Si4 Ta1 Ti3 (Pmmm); DFT (PBEsol); calculated energy gap 0.0 eV